DFT results

| Formula | Space group | Case | Functional | Result |
|---|---|---|---|---|
| MnAu7 | No. 139 | neutral Vac_Mn, 32-atom simulation cell, Au-rich chemical potentials | GGA-PBEsol | formation energy 0.4 eV |
| ZrCo4Pd | F-43m | neutral Zr-on-Pd antisite, 24-atom cell | v2-sregTM | density of states within about 0.4 eV of the Fermi level 0.957 states/eV per atom; spin polarisation near the Fermi level -53.95 %; net spin moment of the cell 20.19 μB; largest spin moment on one atom 1.462 μB |
| PdNiP | No. 129 | (100)-oriented surface, 10.7 Å slab | GGA-PBEsol | surface energy 1.0 J/m² |
| WMoSi2 | No. 99 | Mn_Mo, substituted fraction x = 1/8 | GGA-PBEsol | density of states within about 0.4 eV of the Fermi level 0.347 states/eV per atom |